low-density amorphous structure of InGaZnO4 at 5.24 grams per cubic centimetre, Zn atom (bonded to 4 O; 2.91 Å from the defect) at interstitial H (charge -1; as H on metal; nearest metals Zn at 1.7 Å, Zn at 1.8 Å, Zn at 2.9 Å, In at 3.0 Å and Ga at 3.6 Å) / HSE06 on r2SCAN geometries (remark: such values missed their lab check; a learned potential made the glass; usually not the lowest form at this charge; includes a lasting rearrangement of the glass) / C_Q(⁶⁷Zn) 24.1 MHz